Computed values

compound & space group & case & method & result \\
\hline
HfZrO4 & Pc & Ta on Hf's site next to interstitial H, polar orthorhombic phase, Hf and Zr in alternate (001) planes, charge -1, spin 1/2, about C1 symmetry & HSE06 hybrid DFT & total hydrogen spin population 0.05 electrons; total hafnium spin population 0.03 electrons; total oxygen spin population 0.22 electrons; total tantalum spin population 0.67 electrons; total zirconium spin population 0.04 electrons \\
rutile tin(IV) oxide & P4₂/mnm & hydrogen-indium pair (Hᵢ–In_Sn), charge state +1, total spin 1/2, approximate point group C1 & HSE06 hybrid DFT & total hydrogen spin population 0.00 electrons; total indium spin population -0.01 electrons; total oxygen spin population 1.02 electrons; total tin spin population -0.02 electrons \\